hexagonal Pt-Al compound Pt₃Al₂ (P6₃/mmc, hexagonal), (101̄1) surface, 8.8 Å thick film | DFT (r2SCAN) | surface energy: 1.69 J/m2
monoclinic Sc-Au-In-Sn compound Sc₈Au₆InSn (C2/m, monoclinic) | DFT (r2SCAN) | density of states within about 0.4 eV of the Fermi level: 0.701 states/eV per atom | energy of mixing from Sc4Au3In and Sc4Au3Sn in the R-3m structure: -0.571 meV/atom
monoclinic ordered AgInS₀.₅Se₁.₅ (C2, monoclinic), substitutional O on the S site, substitution level 1/4 | r2SCAN+D3(BJ) | substitution energy: -0.52 eV
monoclinic cesium rhenium selenide (Cs₄Re₆Se₁₃) (C2/c, monoclinic) | DFT (PBEsol) | formation energy: -0.68 eV/atom
SrTiO3 (R-3), (10-11) surface, 4.4 Å film | DFT (r2SCAN) | surface energy: 0.71 J/m2
Nb4SnSe8 (F-43m), (001) surface, 5.3 Å film | DFT (r2SCAN) | mean distance to the nearest neighbour: 2.566 Å | distance between the film's outermost nuclei: 3.481 Å | shortest distance between two atoms: 2.561 Å
tetragonal CdCu₂GeTe₄ (I4̄2m, tetragonal), substitutional Ni on the Cd site, substitution level 1/4 | DFT (r2SCAN) (remark: doubtful: the moment doesn't fit the electron count, so bands are partly filled on this k-mesh) | calculated gap between filled and empty levels: 0.000 eV
HfNbCuSi2 (C2/m) | hybrid DFT (HSE06) | density of states within about 0.4 eV of the Fermi level: 0.196 states/eV per atom
tetragonal calcium yttrium oxide (CaY₂O₂) (I4/mmm, tetragonal), (100) surface, 7.8 Å thick film | MACE-MPA-0 (machine-learned potential) | surface energy: 0.58 J/m2
orthorhombic Ir-Rh compound IrRh (Pmmn, orthorhombic), (110) surface, 4.4 Å thick film | DFT (r2SCAN) | surface energy: 2.41 J/m2
CrRu3 (Pmmn), (001) surface, 9.2 Å film | hybrid DFT (HSE06) (remark: doubtful: it includes the strain energy of another functional's geometry) | surface energy: 2.73 J/m2
ZrTiTe3 (P21/m) | DFT (r2SCAN) | shortest distance between two atoms: 2.746 Å
Ca2Pd4Ga3Sb (P-4m2) | r2SCAN+SOC | density of states within about 0.4 eV of the Fermi level: 0.430 states/eV per atom
tetragonal vanadium silver sulfide (V₄AgS₈) (I4̄m2, tetragonal), (001) surface, 4.8 Å thick film | MACE-MPA-0 (machine-learned potential) | surface energy: 0.18 J/m2
orthorhombic Ca₂SnO₄ (dicalcium stannate) (Pbam, orthorhombic), substitutional Mn on the Sn site, substitution level 1/8 | AM05 | net spin moment of the cell: 3 μB | largest spin moment on one atom: 2.736 μB
orthorhombic Mn-Co compound MnCo₂ (Cmcm, orthorhombic), (001) surface, 3.9 Å thick film | vdW-DF2 | magnetic moment: 0.75 μB/atom